Computed values

Task: estimate the SOGGA result for the (110) surface of MgAg2Cu (Fm-3m) (8.9 Å film).
Answer: mean density of states in a window of roughly ±0.2 eV centred on EF 0.405 states/eV per atom

Q: What does DFT (PBEsol) give for the point defect Mg_Sc in Sc2LuLaO6 (Imm2) (1 of 6 replaced)?
A: The ΔE_sub is 4.57 eV.

Task: estimate the r2SCAN-L result for the point defect Ru_Al in AlZr3C2 MAX phase (P63/mmc) (1 of 6 replaced).
Answer: mean density of states in a window of roughly ±0.4 eV centred on EF 0.359 states/eV per atom

Task: estimate the r2SCAN+SOC result for the neutral point defect V_Rh (site 4 of 4) in Rh9TaSc2 (P4/mmm) (pure-element reservoirs, 48-atom supercell) (remark: doubtful: it includes the strain energy of another functional's geometry).
Answer: formation energy E_f 2.50 eV

Q: What does PBEsol+DMFT give for CuC4N2H4Cl2 (C2/m)?
A: The largest lasting magnetic moment of any d shell in the paramagnetic regime is 0.758 μ_B and the largest instantaneous d-electron local moment is 0.886 μ_B.

Task: estimate the HSE12 result for the (100) surface of SrIn2I4 (C2/m) (18.2 Å film).
Answer: calculated minimum direct band gap 3.491 eV

Task: estimate the r2SCAN meta-GGA result for an IrNbSr(100) slab (P4/nmm) (11.3 Å thick).
Answer: ⟨dNN⟩ 2.796 angstrom, separation of the film's two opposite outermost atomic planes 9.545 angstrom and min. internuclear distance 2.409 angstrom

Task: estimate the BEEF-vdW result for In2RuHf6 (P-62m).
Answer: mean density of states in a window of roughly ±0.4 eV centred on EF 1.042 states/eV per atom